First-principles data

Task: estimate the PBE result for Al2InGaO6 (R3) (+1.6% uniaxial strain along [11-20]) (remark: doubtful).
Answer: orientationally averaged effective hole mass (harmonic average) 1.743 m₀

Task: estimate the PBE result for Zn2SnGeO6 (R3, No. 146) (+0.75% biaxial strain in the (0001) plane) (remark: doubtful).
Answer: orientationally averaged effective hole mass (harmonic average) 2.657 m₀

Q: What does r2SCAN give for BaSrHf2O6 (P4/mmm, No. 123) (-2% uniaxial strain along [010])?
A: The orientationally averaged effective hole mass (harmonic average) is 1.306 m₀, the energy relative to the unstrained structure is 4.643 meV per atom and the uniaxial stress σ (positive in tension) is -5.213 GPa.

Task: estimate the PBEsol result for CdMnTe2 (Cm) (+3% uniaxial strain along [100]) (remark: doubtful).
Answer: orientationally averaged effective hole mass (harmonic average) 0.468 m₀

Task: estimate the PBE result for Zr2N2O (P1) (remark: doubtful).
Answer: orientationally averaged effective hole mass (harmonic average) 0.957 m₀

Q: What does PBEsol give for Na3AuI4 (R-3m)?
A: The orientationally averaged effective hole mass (harmonic average) is 0.936 m₀.

Task: estimate the PBE result for Rb2WO4 (Fd-3m, No. 227).
Answer: orientationally averaged effective hole mass (harmonic average) 3.356 m₀

Task: estimate the LDA result for Mo2S3Se (P-3m1, No. 164).
Answer: orientationally averaged effective hole mass (harmonic average) 0.818 m₀

Q: What does PBE give for Ba2SrTi3O9 (Pmm2) (remark: doubtful: the cell's symmetry or starting geometry may have kept it from a lower structure)?
A: The orientationally averaged effective hole mass (harmonic average) is 1.268 m₀.

Q: What does PBEsol+D3(BJ) give for SrMg2P2 (P-3m1, No. 164)?
A: The orientationally averaged effective hole mass (harmonic average) is 0.333 m₀.

Q: What does PBE+D3(BJ) give for Mo3WS8 (Imm2, No. 44) (+0.5% biaxial strain in the (010) plane)?
A: The orientationally averaged effective hole mass (harmonic average) is 0.676 m₀, the energy relative to the unstrained structure is 0.658 meV per atom and the average in-plane stress (σ_xx + σ_yy)/2 (tensile > 0) is 1.414 GPa.

Task: estimate the r2SCAN result for ScAlBN3 (P3m1, No. 156) (remark: doubtful).
Answer: orientationally averaged effective hole mass (harmonic average) 0.692 m₀

Q: What does PBE give for In2GaYN4 (Cm)?
A: The orientationally averaged effective hole mass (harmonic average) is 1.516 m₀.

Task: estimate the PBEsol+D3 result for KRbInLiCl6 (F-43m, No. 216) (remark: doubtful).
Answer: orientationally averaged effective hole mass (harmonic average) 1.342 m₀

Q: What does LDA (VWN) give for cubic Li3Bi (-1.5% uniaxial strain along [111])?
A: The orientationally averaged effective hole mass (harmonic average) is 0.188 m₀.

Q: What does TPSS give for BaPbAsBr (Pmm2) (remark: doubtful)?
A: The orientationally averaged effective hole mass (harmonic average) is 0.974 m₀.

Task: estimate the PBEsol result for YLuO3 (P3m1) (remark: doubtful).
Answer: orientationally averaged effective hole mass (harmonic average) 0.800 m₀

Q: What does PBE give for In2GaP3 (Imm2, No. 44) (+0.8% uniaxial strain along [010])?
A: The orientationally averaged effective hole mass (harmonic average) is 0.161 m₀.

Q: What does PBEsol give for MgZn3Se2Te2 (P3m1)?
A: The orientationally averaged effective hole mass (harmonic average) is 0.302 m₀.

Task: estimate the LDA result for thortveitite-type Cd2As2O7 (C2/m, No. 12) (+1.5% biaxial strain in the (001) plane, other dimensions held).
Answer: orientationally averaged effective hole mass (harmonic average) 1.593 m₀, energy relative to the unstrained structure 4.142 meV per atom and average in-plane stress (σ_xx + σ_yy)/2 (tensile > 0) 3.192 GPa

Measurements on TiO2 (anatase, I41/amd) find a hole mass of 0.8 m_e (298 K).
Q: What does PBE+U give for TiO2 (P42/nmc, No. 137) (remark: doubtful)?
A: The orientationally averaged effective hole mass (harmonic average) is 1.381 m₀.

Task: estimate the PBE result for orthorhombic tridymite (SiO2) (C2221, No. 20) (-1.5% uniaxial strain along [010]) (remark: doubtful).
Answer: orientationally averaged effective hole mass (harmonic average) 2.170 m₀

Q: What does r2SCAN give for HfZrO4 (Pmn21, No. 31) (at 20 GPa)?
A: The orientationally averaged effective hole mass (harmonic average) is 2.282 m₀.

Q: What does PBE give for cubic perovskite PbSnO3 (Pm-3m, No. 221) (remark: doubtful)?
A: The orientationally averaged effective hole mass (harmonic average) is 1.504 m₀.